{"compound": "orthorhombic Zr2PtCo3Si2Ge2", "space_group": "Pmm2", "system": "SL with (m, n) = (1, 1)", "method": "DFT-HSE06", "E_f [eV per atom]": -0.60}
{"compound": "cubic VFe2Si", "space_group": "F-43m", "method": "rMS-RPBEl", "remark": "doubtful: it includes the strain energy of another functional's geometry", "E_f [eV per atom]": -0.32}
{"compound": "orthorhombic CsTlNiSe2", "space_group": "Imm2", "method": "r2SCAN+rVV10", "E_f [eV per atom]": -0.66}
{"compound": "YCu4In", "space_group": "F-43m", "method": "MS-B86bl", "remark": "doubtful: it includes the strain energy of another functional's geometry", "E_f [eV per atom]": -0.31}
{"compound": "monoclinic MnAlB", "space_group": "C2/m", "method": "PET-OMat-S (machine-learned potential)", "E_f [eV per atom]": -0.31}
{"compound": "tetragonal Mo4IrRhCo2", "space_group": "P4/nmm", "system": "SL with (m, n) = (2, 2)", "method": "N12", "E_f [eV per atom]": -0.11}
{"compound": "orthorhombic ordered ScHf2As0.5P0.5", "space_group": "Amm2", "system": "SL with (m, n) = (1, 1)", "method": "DFT-HSE06", "E_f [eV per atom]": -0.79}
{"compound": "orthorhombic NbNiPd", "space_group": "Pmmm", "system": "SL with (m, n) = (1, 1)", "method": "DFT (LDA)", "E_f [eV per atom]": -0.34}